Simulation summary

Sn2Tl4La3 [C2/m, #12] was studied in TM, where its E_f equals -0.53 eV/atom.
Within HSE06 hybrid DFT, a slab model of the (100) surface of FeCuCa2O3S (roughly 8 angstroms thick) is found to have a maximum site-projected spin moment of 4.009 μB.
SnCaSr [F-43m, #216] was studied in HSE06 hybrid DFT, where its unit-cell edge length a equals 7.781 angstrom, its crystallographic density D_x equals 3.474 g/cm3, its nearest-neighbor distance averaged over all atoms equals 3.369 angstrom and its shortest interatomic contact equals 3.369 angstrom.
Within r2SCAN meta-GGA, the (010) surface of MnHfO4 [P2/c, #13] (slab thickness = 10.3 Å) (remark: not the ground state) is found to have an electron affinity (EA) of 6.20 eV.
Bismuth-site indium (In_Bi) in BiY2O2 [I4/mmm, #139] (dopant: In, 20%) was studied in r2SCAN meta-GGA, where its unit-cell edge length a equals 3.848 angstrom, its lattice parameter c equals 13.75 angstrom, its mean distance between the dopant and its 20 nearest neighbours equals 3.773 angstrom and its volumetric strain based on volume per atom equals 0.846 %.
Zinc-site cadmium (Cd_Zn) in ZnSr2NSb [P21/m, #11] (on 1 of 8 sublattice sites) was studied in r2SCAN meta-GGA, where its calculated maximum bandgap in the neighbourhood of the Fermi energy equals 0.699 eV and its calculated energy gap between occupied and unoccupied states equals 0.699 eV.
Within GAM, the (001) surface of Ag2Cu7 [Immm] (12.5 Å film) (remark: doubtful) is found to have a density of electronic states g(E) within roughly 0.2 eV on either side of the Fermi level of 0.328 states/eV per atom.
Within GGA-PBEsol, Nb6C5N [P-31m, #162] is found to have a lowest optical phonon frequency at Γ (imaginary shown as negative) of 178.8 cm^-1.
Ba4Au2S4BrCl [P2/m] was studied in HSE06 hybrid DFT (remark: doubtful: it includes the strain energy of another functional's geometry), where its ΔE_mix vs. R-3m Ba2AuS2Br and R-3m Ba2AuS2Cl equals 20.37 meV atom⁻¹.
Within HSE06 hybrid DFT, a neutral H interstitial in MgIr2In [P4/mmm] (32-atom cell, from the pure elements) (remark: doubtful: it includes the strain energy of another functional's geometry) is found to have a ΔE_f of -0.24 eV.
Within GGA-PBEsol, the (10-10) surface of IrTa3Zr2 [P63/mmc, #194] (slab thickness = 9.5 Å) is found to have a surface formation energy of 2.57 J m-2.
Iridium-site manganese (Mn_Ir) in IrLaCaSr2 [P4/mmm, #123] (on 1 of 6 sublattice sites) was studied in r2SCAN meta-GGA, where its density of electronic states g(E) within roughly 0.4 eV on either side of the Fermi level equals 0.782 states/eV per atom, its spin polarisation near the Fermi level equals -3.27 %, its total magnetization of the cell equals 3.762 μB and its maximum site-projected spin moment equals 3.920 μB.
Within r2SCAN meta-GGA, the (101) surface of In3Sc2Sr [P4/mmm, #123] (slab thickness = 13.8 Å) is found to have a work function of 3.37 eV.
Within r2SCAN meta-GGA, the (010) surface of Pb5SnS6 [C2/m] (6.2 Å film) is found to have a surface formation energy of 0.60 J m-2.
Within DFT-LDA, a neutral missing oxygen atom (v_O) in a sheet of ScOBr (24 atoms/cell) is found to have a valence band maximum below the vacuum level of 5.52 eV.
Germanium-site cobalt (Co_Ge) in Fe3Ge [Fm-3m, #225] (on 1 of 8 sublattice sites) was studied in GGA-PBEsol, where its density of electronic states g(E) within roughly 0.4 eV on either side of the Fermi level equals 0.881 states/eV per atom, its spin polarisation near the Fermi level equals -8.89 %, its total magnetization of the cell equals 45.78 μB and its maximum site-projected spin moment equals 2.517 μB.
KAs2 [C2/m] was studied in GGA-PBEsol, where its compression modulus equals 24 GPa.
Within GGA-PBEsol, Nb2Ta2Ti2C3 [C2/m, #12] is found to have a unit-cell edge length a of 10.70 angstrom, a b of 3.119 angstrom, a lattice parameter c of 7.562 angstrom, a crystallographic density D_x of 9.348 g/cm3, a nearest-neighbor distance averaged over all atoms of 2.125 angstrom and a conventional unit cell angle β of 107.0 deg.
The (11-20) surface of PbKP [P63mc, #186] (slab thickness = 4.1 Å) was studied in HSE06 hybrid DFT, where its valence band maximum below the vacuum level equals 3.38 eV.
Oxygen-site bromine (Br_O) in rhombohedral perovskite AlLaO3 (on 1 of 24 sublattice sites) was studied in SCAN+rVV10, where its calculated maximum bandgap in the neighbourhood of the Fermi energy equals 3.183 eV and its calculated energy gap between occupied and unoccupied states equals 0.000 eV. In experiments on undoped AlLaO3 (perovskite, R-3c), the band gap is 5.6 eV.
The (110) surface of Ge2Si3 [C2/c, #15] (film thickness: 14.0 Å, termination: H) was studied in MS-PBEl, where its calculated band gap equals 1.31 eV.
Within HSE06 hybrid DFT, tungsten-site niobium (Nb_W) (site 1 of 3) in MoW3Ta3 [Cm, #8] (on 1 of 12 sublattice sites) is found to have a density of electronic states g(E) within roughly 0.4 eV on either side of the Fermi level of 0.575 states/eV per atom.
Within HISS, the (110) surface of L21 InCu2Y (slab thickness = 9.2 Å) (remark: doubtful: the cells may differ in a second way, such as a distortion that only some of them made, so their differences needn't come from the stated change) is found to have a density of electronic states g(E) within roughly 0.2 eV on either side of the Fermi level of 0.359 states/eV per atom.
Within GGA-PBEsol, a neutral missing tantalum atom (v_Ta) (site 1 of 3) in Nb7Ta5 [Cmmm, #65] (24-atom supercell, Nb-rich conditions) is found to have a ΔE_f of 3.09 eV.